Computed values

VGe2 in I4/mmm
functional: HSEsol
density of states within about 0.4 eV of the Fermi level: 0.343 states/eV per atom

YGa3Al2 in P-3m1, no. 164, neutral point defect Va_Y, 36-site supercell
functional: r2SCAN-L
remark: doubtful
density of states within about 0.4 eV of the Fermi level: 0.392 states/eV per atom

HfRh3Ge2 in P63/mmc, no. 194, point defect Nb_Hf, 1 out of 6
functional: GGA-PBEsol
density of states within about 0.4 eV of the Fermi level: 0.365 states/eV per atom

antiperovskite Sc3InN in Pm-3m, W substituting for In, 1 in 8
functional: WC
density of states within about 0.4 eV of the Fermi level: 0.526 states/eV per atom

Y3Mn2Ge7 in P2/m, no. 10
functional: AM05
density of states within about 0.4 eV of the Fermi level: 0.584 states/eV per atom

Mg2Ni3B in R-3m, no. 166, neutral point defect Mg_Ni, 24-site supercell
functional: r²SCAN
density of states within about 0.4 eV of the Fermi level: 0.419 states/eV per atom

CdGaBiTe in Cm, no. 8
functional: HSE
density of states within about 0.4 eV of the Fermi level: 0.048 states/eV per atom

MoCrAs4 in Cm, no. 8
functional: GGA-PBEsol
density of states within about 0.4 eV of the Fermi level: 0.493 states/eV per atom